Formula  Space group  Case  Theory  Remark  Result
BaNb7O9  P4/mmm  r2SCAN structure  PBEsol + Boltzmann transport with a constant relaxation time  the same calculation in r2SCAN missed its lab check on Hall coefficients for a constant mean free path; so anisotropic that a polycrystal's value can lie far from the mean  ordinary R<sub>H</sub> at 295 K (H ∥ a, low-field limit, negative if electron-like) 2.23 ×10⁻¹⁰ m³/C; low-field ordinary R<sub>H</sub> (295 K, H ∥ c) -1.55 ×10⁻¹⁰ m³/C; ordinary ⟨R<sub>H</sub>⟩ (295 K, B → 0, orientation average) 0.973 ×10⁻¹⁰ m³/C
anatase TiO<sub>2</sub>:Mg (1 Mg replacing Ti, 1 O vacancy, 12-formula-unit cell)  -  stress-free P1 cell, most stable atomic arrangement found, axes from the ideal anatase lattice (a ≤ b), evaluated for a single domain at 0 K with strain clamped  LDA  the same calculation in r2SCAN+rVV10 missed its lab check  mean static dielectric constant ε<sub>0</sub> 32.6; ε<sub>a</sub>(0) 38.5; static relative permittivity along the b axis 36.9; static ε<sub>r</sub> along c 22.4
gas-phase dissociative electron attachment e⁻ + EtNH2 → NH2CH2CH2 + H⁻  -  parent molecule: ethylamine  r2SCAN-D4//ωB97X-D3(BJ)  not checked against measurements  thermodynamic threshold (T = 0 K) 3.40 eV
gaseous SiCl3(SH)⁺  -  doublet, cation of: trichloro(sulfanyl)silane  ωB97X-D3(BJ)  -  ZPE correction 0.409 eV; minimum harmonic frequency ω<sub>min</sub> 29 cm^-1; highest normal-mode frequency (harmonic) 2679 cm^-1
a-GaZnO (Ga:Zn = 2:1)  -  O atom (bonded to 3 Ga; 2.88 Å from the defect) at an O vacancy holding two H (charge 0; as two H on metals; the missing O was bonded to 3 Ga; nearest metals Ga at 1.9 Å, Ga at 2.0 Å, Ga at 2.4 Å, Ga at 3.3 Å and Ga at 3.4 Å)  HSE06 on r2SCAN geometries  such values missed their lab check; a learned potential made the glass  electric quadrupole coupling constant C_Q of the O-17 nucleus 6.44 MHz
BF<sub>3</sub> adsorbed on the Rh(211) surface  -  -  rev-vdW-DF2  -  maximum F-B bond length within the adsorbate 1.33 Å
gaseous B(NMe2)2⁻  -  singlet, anion of: bis(dimethylamido)boron  ωB97X-D3(BJ)  the ion is at best metastable  central atom–ligand distance d(B–N) 1.470 Å; θ_N-B-N 113 °
gas-phase ion-pair formation e⁻ + tfac → CH3C(O)CHCO⁺ + CF3⁻ + e⁻  -  parent molecule: the neutral radical of the trifluoroacetylacetonato ligand  PBE0-D3(BJ)//ωB97X-D3(BJ)  not checked against measurements  thermodynamic threshold (T = 0 K) 9.02 eV
SiClI<sub>2</sub>_ads → SiI<sub>2</sub>_ads + Cl_ads on silicon-terminated NiSi<sub>2</sub>(111)  -  -  rev-vdW-DF2  a reactant or product has no intact minimum  breaking Cl-Si bond distance at the TS 2.85 Å; ν<sub>imag</sub> of the transition state (magnitude, slab frozen) 62 cm^-1; net Bader charge of the adsorbate at the transition state -0.64 e; ZPE difference between transition state and initial state -0.03 eV
Tl-doped SiGe (F-43m, 6.25% of Si sites substituted, 1.5×10²¹ cm⁻³)  -  ordered alloy, periodically repeated neutral dopants, lattice constants fixed at the undoped r2SCAN values, no SOC  TASK on r2SCAN geometries  the same calculation in HSE06 missed its lab check  calculated E<sub>g</sub>(doped) − E<sub>g</sub>(undoped), taken between host-like band edges -0.244 eV
Ta(CH<sub>3</sub>)<sub>3</sub>Cl_ads → Ta(CH<sub>3</sub>)<sub>3</sub>_ads + Cl_ads on silicon-terminated TaSi<sub>2</sub>(10-12)  -  -  harmonic transition-state theory on r2SCAN+rVV10//rev-vdW-DF2  the same calculation in rev-vdW-DF2 missed its lab check on barriers; the surface itself rearranges  log10 of the reverse rate constant in s⁻¹ at 300 °C, per site at unit coverages 1.6
SiCl<sub>4</sub> adsorbed on the hydroxylated (-111) surface of monoclinic HfO<sub>2</sub> carrying 2.3 terminal OH, 2.3 bridging OH and 2.3 H<sub>2</sub>O per nm²  -  coverage 0.76 per nm², reacted: split into SiCl3 (on Hf and O) and Cl (unbound), 1 Si-Cl bond opened  ωB97M-V//r2SCAN+rVV10  not checked against measurements; other products may be lower  E<sub>ads</sub> for reactive adsorption from the gas phase (negative if exothermic) -2.46 eV
gas-phase reaction CF<sub>3</sub>Br⁻ → CF<sub>2</sub>Br + F⁻  -  -  ωB97M-V//ωB97X-D3(BJ)  not checked against measurements  D(0 K) 2.70 eV
gas-phase ligand-exchange reaction MoF<sub>5</sub> + SiH<sub>2</sub>Cl<sub>2</sub> → MoClF<sub>4</sub> + SiH<sub>2</sub>ClF  -  -  ωB97X-D3(BJ)  -  length of the reacting Mo–F bond in the first reactant 1.81 Å; Mayer bond order (MBO) of the reactive Mo–F bond in the first reactant 0.96; Hirshfeld charge q_Mo in reactant 1 1.08 e; r(Si-Cl) for the reacting bond of reactant 2 2.04 Å; Mayer bond order in reactant 2 of the Si–Cl bond involved in the reaction 1.18; Hirshfeld charge of the silicon atom in the second reactant 0.35 e
bare Cu(111)  -  F atom (bonded to Al, and to Cu of the surface) of intact adsorbed AlMe2F, coverage 1.14 per nm²  RPBE ΔSCF on r2SCAN+rVV10 geometries  its lab check passed, but had no case like this  F 1s XPS peak position on a Fermi-referenced binding-energy scale calibrated with one measured line 684.15 eV
Si<sub>3</sub>N<sub>4</sub> with an amorphous structure  -  reaction Si-N + H2S → Si-SH + H-N of one molecule with one Si-N bond, attack on the Si of an SiN4 unit at one 1.82 Å bond chosen for a low saddle point, leaving N shared by 3 Si at 90° and 134° to that bond  transition-state theory on r2SCAN+rVV10  not checked against measurements; a learned potential made the glass; other bonds change too; may be several orders of magnitude too high; the highest of 2 saddles; the molecule is no longer intact at the start; no tunnelling or back reaction  log10(k/s⁻¹) at 25 °C, with the molecule already next to the bond 7.0
scandium–bismuth neutral-atom pair in isolation  -  lowest state found, E<sub>int</sub>/V<sub>nn</sub>, with V<sub>nn</sub> the nuclear repulsion energy  scalar-relativistic r2SCAN  not checked against measurements; lacks spin-orbit coupling, which matters here  screening function φ(1.1 Å) 0.00596; screening function φ(1.2 Å) 0.00444; screening function φ(1.3 Å) 0.00329; screening function φ(1.4 Å) 0.00240; screening function φ(1.5 Å) 0.00174; screening function φ(1.6 Å) 0.00125
C  Fd-3m  Ni on C's site, net spin 2 μB at charge 0 and 3 μB at charge -1  r²SCAN  the spin is unsure  total mass-weighted distortion ΔQ (0/-1) 0.78 amu^½ Å; largest atomic displacement between the 0 and -1 charge states 0.08 Å
SiCl<sub>2</sub>F<sub>2</sub> adsorbed on CoSi(100) exposing both Co and Si atoms  -  -  detailed balance with unit sticking on r2SCAN+rVV10//rev-vdW-DF2  the same calculation in rev-vdW-DF2 missed its lab check on binding energies; an adsorbed state has a lower form, perhaps behind a barrier; the slab's lower magnetic state isn't used  lg(k<sub>des</sub>/s⁻¹) at T = 200 °C 10.3; lg(k<sub>des</sub>/s⁻¹) at T = 300 °C 11.3; lg(k<sub>des</sub>/s⁻¹) at T = 400 °C 11.9
a 3-layer stack of BN in Ab Ba Ab stacking  -  sites lettered from the bottom, anions in capitals  HSE06 on r2SCAN+rVV10 geometries  not checked against measurements  atom-averaged electrostatic potential of layer 2 minus that of layer 1 (counting from the bottom) 20.7 mV; atom-averaged electrostatic potential of layer 3 minus that of layer 2 (counting from the bottom) -20.7 mV
amorphous form of W<sub>36</sub>Si<sub>14</sub>N<sub>50</sub>  -  nonmagnetic calculation  RPBE on rescaled r2SCAN cells  not checked against measurements; a learned potential made the glass  volumetric mass density 10.31 g/cm^3
clean Pt(111)  -  reaction Hf(OtBu)4 → C16H35HfO4* + H* (by C-H scission; Hf(OtBu)4 = tetrakis(tert-butoxo)hafnium), cell footprint 1.67 nm²  rev-vdW-DF2//r2SCAN+rVV10  not checked against measurements; its electronic state is in doubt  ΔE<sub>r</sub> for forming the adsorbed products from the non-interacting reactants -1.96 eV
gas-phase dissociative ionization e⁻ + Al(tBu)Cl2 → AlCl2⁺ + tBu + 2 e⁻  -  -  PBE0-D3(BJ)//ωB97X-D3(BJ)  not checked against measurements  thermodynamic threshold (T = 0 K) 10.74 eV
a-InZnO (In:Zn = 1:5)  -  Zn atom (neighbours O at 1.92, 1.95, 1.98 and 2.04 Å; nearest metal Zn at 2.75 Å; 2.43 Å from the defect) at interstitial H (charge +1; as a hydroxyl; nearest metals Zn at 2.4 Å, Zn at 2.4 Å, Zn at 2.6 Å, Zn at 2.7 Å and Zn at 2.7 Å)  LAK ΔSCF on r2SCAN geometries  not checked against measurements; a learned potential made the glass; without the cell's charged background, about 0.2 eV higher per unit of positive charge  Zn 2p chemical shift in binding energy, referenced to the average of all Zn sites in the defect-free film 0.17 eV